## ordered Hf0.25Zr0.75C in Pm-3m
PW91 results
cell volume per atom: 13 Å³ per atom

## CdBe4S5 in R3m
PBEsol results
theoretical density: 3.206 g/cm^3
average nearest-neighbour interatomic distance: 2.125 Å
cell parameter a: 3.525 Å
c-axis lattice parameter: 44.57 Å
⟨d_NN⟩ (Be site, 4-fold coordination): 2.129 Å

## VW2HfN2 in P4mm, at 2 GPa
PBEsol results
N(E) within ~0.2 eV of E_F: 0.410 states/eV per atom

## SiPH6F, two-dimensional (2D) nanosheet
TPSS results
remark: doubtful
IP: 7.2 eV

## Co2La2I in P-6m2
BLYP results
remark: doubtful: it includes the strain energy of another functional's geometry
ΔE_f: -0.6 eV per atom

## ordered CaZr0.5Ti0.5O3 in P4mm
rigid-ion Morse (force field) results
lowest optical-branch frequency at the BZ center (negative for an imaginary mode): -187.3 cm-1

## tetragonal BiOCl in P4/nmm, ε_[110] = +3%, uniaxial
PBE+D3(BJ) results
remark: without LO-TO splitting
maximum zone-center phonon frequency (no LO-TO splitting): 453 cm-1

## rhombohedral CsGeCl3, (0001) biaxial strain, ε = +0.75%
PBE results
remark: doubtful
mean clamped-ion dielectric constant: 3.640
orientationally averaged refractive index in the long-wavelength limit: 1.908

## Ag2Na3F5 in I4/mmm
SevenNet-l3i5 (machine-learned potential) results
remark: without LO-TO splitting
maximum zone-center phonon frequency (no LO-TO splitting): 341 cm-1

## SnTiSe4 in P-3m1
PBE+rVV10L results
N(E) within ~0.2 eV of E_F: 0.221 states/eV per atom

## MnHgF3 in Cmcm
PBE+U results
ΔE_f: -2.2 eV per atom

## InSc2YN4 in I4/mmm
PET-MAD-S 1.6 (machine-learned potential) results
shear modulus (VRH average): 122.5 GPa
E_Hill: 300.2 GPa
elastic stiffness constant C11: 330.9 GPa
elastic stiffness constant C12: 93.02 GPa
elastic stiffness constant C13: 113.6 GPa
elastic stiffness constant C33: 337.8 GPa